Computed values

r2SCAN+rVV10 predicts that a free-standing (010) film of 6 cation layers cut from monoclinic (P21/c) ZrO2 (with 1 × (O replaced by NH) on each face per 27 Å² cell) (remark: the same calculation in HSE06 missed its lab check; sensitive to the arrangement of H; the k-mesh can miss a band edge) has an ionization energy from the bulk VBM averaged over both surfaces of 7.00 eV.

one-shot HSE06 on r2SCAN+rVV10 orbitals and geometries gives a vacuum-separated Hf0.5Zr0.5O2 (011) slab containing 8 cation planes and constructed from the non-centrosymmetric orthorhombic structure (space group Pca2_1) (polar c axis, alternating Hf and Zr planes, 1×2 supercell, 1 OH⁻ adsorbed on the positive surface and 1 H⁺ on the negative surface per 75 Å² cell) (remark: this method missed its lab check; sensitive to the arrangement of H; the k-mesh can miss a band edge) an ionisation potential from the bulk valence band maximum at the positively polarised face of 7.36 eV and a bulk-referenced ionization potential of the negatively polarized surface of 8.00 eV.